Calculated properties

Crystal & Space group & Theory & Remark & Result \\
\hline
Fm-3m SrCl2(110) on C2/c LaNbO4(110) & - & r2SCAN+rVV10 with HSE06 band edges & - & valence band offset (film relative to the substrate) -0.640 eV; conduction band offset (film relative to the substrate) 0.746 eV \\
InP(110) on a MgH$_{2}$(101) substrate, coincidence cell 2 & - & r2SCAN+rVV10 with HSE06 band edges & - & valence band offset (film relative to the substrate) 1.98 eV; conduction band offset (film relative to the substrate) -1.52 eV \\
NaSi$_{2}$N$_{3}$ & P3$_{1}$, No. 144 & DFT (r2SCAN) & - & formation energy from the elements -1.01 eV/atom \\
PrOBr(001) on an orthorhombic CsPbBr$_{3}$(010) substrate & - & r2SCAN+rVV10 with HSE06 band edges & 4f levels left out & valence band offset (film relative to the substrate) -1.98 eV; conduction band offset (film relative to the substrate) 1.73 eV \\